formula; symmetry; functional; remark; formation enthalpy [eV per atom]
LaFe₂Zn₂C; P4/mmm; PBEsol; -; -0.19
Y₃Hg₂Al₇; R3̄m; PET-MAD-S 1.6 (machine-learned potential); -; -0.40
Nb₄Ni; Fmmm; SevenNet-0 (machine-learned potential); -; -0.04
MgSbF₅; Immm; LDA; doubtful: it includes the strain energy of another functional's geometry; -2.91
UCu₂P₂O₁₀; C2/m; HSE06; -; -2.25
Sc₂Ge₂O₇ (scandium pyrogermanate); P4₃2₁2; vdW-DF-cx; doubtful: it includes the strain energy of another functional's geometry; -2.62
Pd2AuSn; P4/mmm; RPA@r2SCAN; doubtful: it includes the strain energy of another functional's geometry; -0.41
CoNi₄Ag₃; Cmmm; PBEsol; -; 0.28
CsAuS₂; Cmcm; HSE06; -; -0.63
TiZnGa; P6₃/mmc; r2SCAN; -; -0.39
BaMgO2; P4/nmm; LDA; doubtful: it includes the strain energy of another functional's geometry; -2.92
Co₃AgAl₄; Im3̄m; WC; doubtful: it includes the strain energy of another functional's geometry; -0.37
L12 Ni₃Fe; Pm3̄m; HSE06; -; -0.25
Hf₂Pt₃Ni₃; Pmmm; optB88-vdW; doubtful: it includes the strain energy of another functional's geometry; -0.83
Pb₂Cd₂SnSe₅; R3m; PBEsol; -; -0.49
Pb3SiC; Cm; r2SCAN; -; 0.71